When the rupture of the Si–N linkage of Si(OH)₃–N(SiH₃)₂ (a molecular model of silicon nitride) by HF and H₃O⁺ acting together in water (3 further explicit waters, etchant at 1 mol/L, its parts already together, associative path) is calculated with LC-ωPBE-D3(BJ)/SMD//B3LYP-D4 (remark: this method missed its lab check; the change with temperature is unreliable; ωB97M-V's Si-N barriers are far below those from measured etch rates), the log10 of the per-bond transition state theory rate in s⁻¹ at 80 °C with 1 M preformed etchant complex is 2.8.
We ran r²SCAN ΔSCF on r²SCAN+rVV10 geometries on a C atom (in C8H21HfN2O2; bonded to 3 H and N; one of 2 alike) of the adsorbed product of the step O-Hf(NEtMe)3* + glycol → O-Hf(NEtMe)2(OCH2CH2OH)* + HNEtMe (earlier: Hf(NEtMe)4 binds at O-H and loses NEtMe as HNEtMe) on α-cristobalite SiO₂(101) surface with 4.9 single silanol groups per nm² (coverage 0.61 per nm²) (remark: not checked against measurements; the product may have lower forms) and found that its C 1s core-level shift relative to C bonded to 3 H and one N in gas-phase Hf(NEtMe)4 is 0.17 eV, its initial-state C 1s binding energy shift with respect to C bound to 3 H and N in gaseous TEMAH is 0.53 eV and its screening part of the C 1s CLS (ref. C bonded to 3 H and N in TEMAH gas) is -0.36 eV.
When the aqueous cleavage of the Si-Si bond of SiH2(OH)-SiH2PH2 (a cluster model of phosphorus-doped silicon) by water (3 further explicit waters, in pure water, direct path with no adduct) is calculated with LC-ωPBE-D3(BJ)/SMD//B3LYP-D4 (remark: this method missed its lab check; the change with temperature is unreliable), the per-bond log10 TST rate (rate in s⁻¹) in water alone at T = 80 °C is -6.0 and the per-bond log10 TST rate (rate in s⁻¹) in water alone at T = 160 °C is -4.0.
When S at the coincidence interface of Mo(110) with Ru(0001) (one solute atom per 1.05 nm², matched at 15:16 surface cells, rotated by 24.7°, Ru strained by 3% and 0.9%) is calculated with GGA-PBEsol (remark: the same calculation in r2SCAN missed its lab check; an idealized interface, with no sites tried inside the Ru), the effect of solute on work of separation, per solute atom, Rice-Wang (positive = cohesion-enhancing, negative = embrittling), Ru-side fracture surface carrying the solute is -2.60 eV.
When a Ga atom (bonded to 4 O; 3.03 Å from the defect) at interstitial H (charge -1; as a hydroxyl; nearest metals Ga at 2.5 Å, Zn at 2.8 Å, In at 2.9 Å, Ga at 3.0 Å and Zn at 3.3 Å) in amorphous In-Ga-Zn-O (In:Ga:Zn = 1:1:2) is calculated with LAK on r²SCAN geometries (remark: such values missed their lab check; a learned potential made the glass; metals trap two of the electrons, and in HSE06 such forms are almost never as stable as charge +1; includes a lasting rearrangement of the glass), the ⁷¹Ga NMR quadrupolar coupling parameter C_Q is -13.0 MHz.
When the vacancy–carbon complex (VAl–CN) in wurtzite aluminum nitride (in its lowest form at each charge) is calculated with r²SCAN (remark: the pair may not be bound; not checked against measurements), the lowest eigenvalue of the elastic dipole tensor in charge state -3, with the Fermi level at the VBM (positive for lattice expansion) is -8.8 eV, the median eigenvalue of Pij for q = -3 and EF = Ev (positive = lattice expansion) is 22.2 eV and the elastic dipole tensor, max. principal value (q = -3, EF at VBM, > 0 for expansion) is 27.2 eV.
When the reaction Si-O + H2O → Si-OH + H-O of one molecule with one Si-O bond in amorphous phase of HfSiO₄ (lowest found in a search over such bonds) is calculated with r²SCAN on r²SCAN+rVV10 geometries (remark: the same calculation in r2SCAN+rVV10 missed its lab check on reaction energies; a learned potential made the glass; the search is unsure in glasses with a metal), the E(product) − E(empty glass) − E(free molecule) is -0.77 eV.
When gaseous Hf(CH2SiMe3)Cl3 (name: trichloro(trimethylsilylmethyl)hafnium) is calculated with ωB97X-D3(BJ), the zero point energy (ZPE) is 3.841 eV.
When the Σ41 (443)[1-10] symmetric tilt grain boundary in diamond-cubic Si is calculated with GGA-PBEsol (remark: from thin grains and few k-points, so it can be tenths of an eV off; the cell has a built-in field), the position of the highest occupied level relative to the bulk valence band edge is -0.04 eV and the lowest empty level referenced to the bulk CBM is -0.02 eV.
When the aqueous equilibrium [MoO(OH)4]⁻ + H2O ⇌ [MoO(OH)5]²⁻ + H⁺ is calculated with r²SCAN-D4/SMD//B3LYP-D4 with no outer waters and a literature proton hydration energy (remark: the same calculation in ωB97M-V/SMD missed its lab check; the method's mean absolute error on like measurements is 4.0 log units), the pK_a at 25 °C is 23.5.
When CHF3 adsorbed on a free monolayer of MoS2 (coverage 0.72 per nm², intact) is calculated with RPBE-D3//r²SCAN+rVV10 (remark: not checked against measurements), the adsorbate binding energy Eb (more negative = stronger binding) is -0.16 eV.
When the hydrogen–vacancy complex (Hᵢ–Va_O) in sapphire (aluminium oxide) (charge -1, C1 symmetry, local vibrational mode: the 2nd highest of 3, a bend or wag of H across its bonds to Al and Al) is calculated with r²SCAN, the harmonic frequency is 1262 cm^-1 and the wavenumber ν̃ in the harmonic approximation for ²H on the defect's H site is 939 cm^-1.
When initially bare anatase TiO2(101), after replacing 5.2 O per nm² by 2 Br each (1.16 nm² cell) is calculated with RPBE//r²SCAN+rVV10 (remark: a rebuilt layer, which a real surface needn't reach), the modification-induced vacuum level shift, measured against the potential deep inside the slab is 1.09 eV.
When a single N-for-O substitution in an amorphous oxide with cation composition In:Ga:Zn = 2:1:2 (at an O site originally bonded to Ga at 1.80 Å, Zn at 1.96 Å, In at 2.10 Å, Fermi level at the conduction band minimum, against ½N2 and ½O2) is calculated with DD-PBE0 (remark: a learned potential made the glass; not checked against measurements, and a related check on crystals missed; a single hole may be bound too weakly; one site in one model), the formation energy in charge state 0 is 4.72 eV.
When the second intermediate in the aqueous cleavage of the Si-Si bond of SiHF-Si on an edge of a ten-atom cage cut from silicon and capped with H, as on a (100) face (a cluster model of silicon) by OH⁻ (3 further explicit waters, etchant at 1 mol/L, associative path; at this point: with the bond broken and a new group on the center) is calculated with ωB97M-V/SMD//B3LYP-D4, the q_IAO(central Si) is 1.29 e, the IAO partial charge of the leaving silicon atom is -0.39 e and the Wiberg index of the Si–O bond just formed is 0.78.
We ran r²SCAN on HSE06 geometries on Ta on Si's site in beta-Si3N4 in P63/m (charge 0, spin 1/2, about Cs symmetry, nucleus: N with 2 Si at 1.72 Å and 1 Ta at 2.01 Å, 2.01 Å from the atom with the most spin) and found that its ¹⁴N quadrupole coupling constant e²qQ/h is -1.57 MHz and its spin density integrated over the atom's Voronoi cell is 0.050 electrons.
When the gas-phase ion-pair dissociation e⁻ + BCl(OH) → B(OH)⁺ + Cl⁻ + e⁻ is calculated with r²SCAN-D4//ωB97X-D3(BJ) (remark: not checked against measurements), the minimum energy thermochemically required for the reaction at 0 K is 9.32 eV.
When dissociative electron capture by gaseous O₂CH to give HCO⁻ and atomic oxygen (parent molecule: the neutral radical of the formato ligand) is calculated with r²SCAN-D4//ωB97X-D3(BJ) (remark: not checked against measurements), the minimum energy thermochemically required for the reaction at 0 K is 4.37 eV.
When cation-codoped polar orthorhombic ZrO₂ containing Al (6.25% of cation sites) and W (3.12% of cation sites) (stress-free, one quasi-random Zr29Al2WO64 cell, single domain, axis 1 the long one and 3 along the polarization as counted from fluorite) is calculated with r²SCAN (remark: not checked against measurements), the elastic constant C11 is 266 GPa, the elastic constant C22 is 366 GPa, the elastic constant C33 is 372 GPa, the elastic constant C23 is 125 GPa, the elastic constant C13 is 78 GPa and the elastic constant C12 is 106 GPa.
We ran ωB97M-V//ωB97X-D3(BJ) on gaseous WCp (name: (cyclopentadienyl)tungsten) (remark: a ground state's spin is unsure; a structure keeps a stray imaginary mode) and found that its GS spin multiplicity is 4.
We ran PBE0-D3(BJ) on the gas-phase reaction SiCl3OC(CH3)(CHC(CH3)(O)) → CH3C(O)CHCCH2 + SiCl3OH (remark: not checked against measurements) and found that its enthalpy change for the reaction at 298 K is 142.2 kJ mol⁻¹ and its reaction entropy ΔS at T = 298 K and p = 1 bar is 206 J/(mol K).
When the reaction Ga(CH3)* + 2 F* → Ga vacancy + GaF2(CH3)(g) at a top Ga atom (originally bonded to 5 F) on fivefold site of GaF₃(01-12) (2.01 nm² cell) is calculated with HSE06-D3(BJ)//r²SCAN+rVV10 (remark: not checked against measurements; a state may be metastable), the desorption energy of the volatile etch product is 3.14 eV.
When the gas-phase dissociative ionization e⁻ + WCp2H → WCp2⁺ + H + 2 e⁻ is calculated with r²SCAN-D4//ωB97X-D3(BJ) (remark: not checked against measurements), the minimum energy thermochemically required for the reaction at 0 K is 8.84 eV.
We ran r²SCAN+rVV10 on wurtzite GaN:Mg (12.5% of cation sites) with compensating N vacancies (4.17% of N sites) (stress-free, one quasi-random Ga42Mg6N46 cell) and found that its ECN of Ga is 3.9, its average bond distance of Ga to its bonded neighbors is 1.943 Å, its ECN of Mg is 3.2, its average bond distance of Mg to its bonded neighbors is 1.996 Å, its ECN of N is 4.0 and its average bond distance of N to its bonded neighbors is 1.948 Å.
We ran DD-PBE0 on V_O in amorphous In-Ga-Zn-O (In:Ga:Zn = 1:3:6 at. ratio) (154-atom sample no. 3) (remark: a learned potential made the glass; not checked against measurements; the highest saddle's energy is only estimated) and found that its long-range migration barrier from the lowest-energy site, charge state +2 is 1.55 eV.
When Al at the Σ11 (113)[1-10] symmetric tilt grain boundary in bcc Mo (substituting for Mo 1.1 Å from the boundary plane, one solute atom per 0.99 nm²) is calculated with r²SCAN (remark: this method missed its lab check), the energy of the segregated solute minus that of the solute on a substitutional site in bulk Mo is -0.09 eV.
We ran rev-vdW-DF2 on Ni/Si-terminated NiSi(111) with one Si atom 0.3 Å below the surface replaced by P (axes b < a < c) and found that its vertical position of P above the clean surface's outermost atoms is -0.26 Å, its displacement Δr of P from its nominal lattice site is 0.05 Å, its nearest-neighbor P–Ni distance is 2.19 Å, its nearest-neighbor P–Si distance is 2.60 Å, its partial charge on P from Bader analysis is -0.28 e and its maximum atomic displacement d_max in the host is 0.06 Å.
When wurtzite Al₀.₇₅Sc₀.₂₅N with 2.08% Zn and 2.08% Si on the cation sublattice (stress-free, one quasi-random Al34Sc12SiZnN48 cell) is calculated with r²SCAN (remark: not checked against measurements), the a is 3.219 Å and the c-axis lattice parameter is 5.025 Å.
We ran RPBE//r²SCAN+rVV10 on the reaction hexyne → C6H9* + H* (by C-H scission; hexyne = 3-hexyne) on bare Ru(0001) slab (1.01 nm² cell) (remark: r2SCAN+rVV10 missed its lab check on barriers) and found that its activation barrier from the adsorbed state is 0.42 eV and its transition-state level, with the zero of energy at the separated reactants is -1.11 eV.
When a bilayer of H-MoSTe (S-Mo-Te from the bottom) on MoSe2 in AbA BcB stacking (sites lettered from the bottom, anions in capitals, strained to a common lattice) is calculated with rev-vdW-DF2 (remark: not checked against measurements; sensitive to the choice of valence shells), the vertical distance between the nearest atomic planes of adjacent layers is 2.995 Å.
We ran scalar-relativistic LDA on an isolated neutral Li–Ba atom pair (lowest electronic state found, relative to the separate atoms) (remark: not checked against measurements) and found that its interatomic potential at 1.4 Å is 11.45 eV, its interatomic potential at 1.5 Å is 8.072 eV, its interatomic potential at 1.6 Å is 5.729 eV, its interatomic potential at 1.8 Å is 3.019 eV, its interatomic potential at 2 Å is 1.752 eV and its interatomic potential at 2.2 Å is 1.135 eV.
We ran B2GP-PLYP-D3(BJ)//ωB97X-D3(BJ) on the gas-phase dissociative ionization e⁻ + YMe3 → YMe2⁺ + CH3 + 2 e⁻ (remark: not checked against measurements) and found that its minimum energy thermochemically required for the reaction at 0 K is 8.46 eV.